First-principles data

[HSE06] MnAu2Ag (space group I-4m2), (100) slab, 8.0 Å film: work function = 4.36 eV
[r²SCAN] InAl5P3Sb3 (space group P3m1), Pb-on-In substitution, 1 in 4: lattice parameter a = 4.138 Å, c-axis length = 20.67 Å, mean dopant–neighbour distance over the 4 closest atoms = 2.891 Å, atomic volume change ΔΩ/Ω_0 = -0.348 %
[BEEF-vdW] CrIr2Rh (space group P4/mmm): average DOS within approximately ±0.4 eV of the Fermi level = 0.856 states/eV per atom, spin polarisation in the vicinity of the Fermi level = 36.81 %, maximum site-projected spin moment = 1.813 μ_B
[HSE06] Hf2TaMoSi2 (space group Pmn2_1), (100) slab, 3.5 Å film (remark: doubtful: it includes the strain energy of another functional's geometry): specific surface energy = 2.69 J m⁻²